DFT results

We ran HSE06 hybrid DFT on P substituting for S (site 1 of 3) in a sheet of Zr2S3Se (1 in 18) (remark: doubtful: it includes the strain energy of another functional's geometry) and found that its substitutional energy is 3.02 eV. We ran PET-OMAD-S (machine-learned potential) on a Br atom occupying a Se lattice site (BrSe) in NaAg2TlSe2 in No. 164 (1/18 substitution) and found that its substitutional energy is -0.32 eV. When a Mg atom occupying a Ca lattice site (MgCa) in BaSrCaFeO6 in No. 216 (1/4 substitution) is calculated with HSE06 hybrid DFT (remark: doubtful: it includes the strain energy of another functional's geometry), the substitutional energy is 0.48 eV. We ran SCAN+rVV10 on a N atom occupying a B lattice site (NB) in Nb3B2 in No. 127 (1/12 substitution) (remark: doubtful: it includes the strain energy of another functional's geometry) and found that its substitutional energy is 0.77 eV. When a Ga atom occupying a Sn lattice site (GaSn) in UPt2Sn in No. 194 (1/8 substitution) is calculated with SevenNet-0 (machine-learned potential), the substitutional energy is -0.90 eV. When a Bi atom occupying a Te lattice site (BiTe) in KHgTlTe in No. 216 (1/8 substitution) is calculated with MACE-MPA-0 (machine-learned potential), the substitutional energy is 1.27 eV. When a Ge atom occupying an In lattice site (GeIn) in Pd3Cu3In2 in No. 47 (1/8 substitution) is calculated with BEEF-vdW, the substitutional energy is 0.44 eV. When an Al atom occupying a Ge lattice site (AlGe) in Sc10Ge3Te3 in No. 157 (1/9 substitution) is calculated with DFT (PBEsol), the substitutional energy is 1.27 eV.